Calculated properties

Compound, Symmetry, System, Theory, Result
B2 TiRu, Pm-3m, "+3.6% biaxial strain in the (111) plane, other dimensions held", GGA-PBE, "density of states within about 0.2 eV of the Fermi level 0.281 states/eV per atom; mean Fermi velocity 5.739 10⁵ m/s; energy relative to the unstrained cell 47.33 meV/atom; mean in-plane stress, positive in tension 14.46 GPa"
AlGa3P4, P-43m, -, GGA-PBEsol, hole mass (harmonic mean over directions) 0.244 m_e